Calculated properties

VMnAl2 (space group P4/mmm) was studied in r²SCAN (remark: doubtful), where its bulk modulus K equals 126 GPa. Within r²SCAN, CdSc2O4 (space group Fd-3m) (at 4 GPa) is found to have a bulk modulus K of 173 GPa.